Computed values

Compound; System; Theory; Remark; Result
clean (110)-oriented InP surface; "surface In atom (bonded to 3 P, and to 2 F of the adsorbate; 2.4 Å below the adsorbate-free surface's top heavy atom) beside reacted ClF3 (split into Cl (on In and P), 2 × F (on In) and F (on P)), coverage = 0.68/nm2"; HSE06 ΔSCF on r²SCAN+rVV10 geometries; "its lab check passed, but had no case like this; its calibration, in a metal, may not carry over; other products may be lower"; core-level In 3d5/2 binding energy (from the vacuum level of the adsorbate-free surface, calibrated to one measured line) 449.39 eV
pristine surface of amorphous InGaZnO4; "surface In atom (bonded to 3 O, and to N of the adsorbate; 1.0 Å below the adsorbate-free surface's top heavy atom) beside the adsorbed product of the step Hf(NMe2)3* → Hf(NMe2)2* + NMe2* (earlier: Hf(NMe2)4 dissociates at its bond to NMe2), coverage = 0.86/nm2"; PBEsol ΔSCF on r²SCAN+rVV10 geometries; "its lab check passed, but had no case like this; one small patch, and a learned potential made the glass; its calibration, in a metal, may not carry over; the product may have lower forms"; core-level In 3d5/2 binding energy (from the vacuum level of the adsorbate-free surface, calibrated to one measured line) 450.18 eV
adsorbate-free Pd(111); "In atom (in CH3In; bonded to C, and to 3 Pd of the surface) of reacted InMe3 (split into CH3In (on Pd) and 2 × CH3 (on Pd)), coverage = 0.95/nm2"; r²SCAN ΔSCF on r²SCAN+rVV10 geometries; "its lab check passed, but had no case like this; its calibration, in a metal, may not carry over; other products may be lower"; core-level In 3d5/2 binding energy (from the Fermi level, calibrated to one measured line) 443.81 eV
clean (110)-oriented In0.5Ga0.5As surface; "surface In atom (bonded to 3 As, and to Cl of the adsorbate; 0.3 Å below the adsorbate-free surface's top heavy atom) beside reacted Cl2 (split into Cl (on In) and Cl (on As)), coverage = 0.69/nm2"; HSE06 ΔSCF on r²SCAN+rVV10 geometries; "its lab check passed, but had no case like this; the alloy is an ordered stand-in; its calibration, in a metal, may not carry over; other products may be lower"; core-level In 3d5/2 binding energy (from the vacuum level of the adsorbate-free surface, calibrated to one measured line) 449.14 eV